Calculated properties

1. maricite sodium manganese phosphate [Pnma, #62], under biaxial strain of -1% in the (100) plane: PBEsol (remark: not the ground state) largest atomic spin magnetic moment 4.076 μ_B, ΔE vs. the undeformed cell 0.969 meV per atom, average in-plane stress (tensile positive) -1.319 GPa
2. Ni₃CoGeSi₃ [Pm, #6]: LDA density of electronic states g(E) within roughly 0.2 eV on either side of the Fermi level 0.267 states/eV per atom
3. MoCo₂FeO₆ [R3, #146]: PBE+U largest atomic spin magnetic moment 4.250 μ_B
4. chalcopyrite zinc tin antimonide: PET-MAD-S 1.6 (machine-learned potential) volume 31.4 Å3/atom
5. MoNb₃S₇Se [P3m1, #156], under biaxial strain of +1.5% in the (0001) plane: PBE+D3(BJ) theoretical band gap 0.00 eV
6. AuCdVF6 [P-31c]: PBE+U volume 15.0 Å3/atom
7. Ga2AlSbAs2 [Pm]: r2SCAN+rVV10 ΔE_f -0.37 eV per atom
8. Ti₂HfBa₃O₉ [P-3m1, #164]: HSE06 theoretical band gap 3.60 eV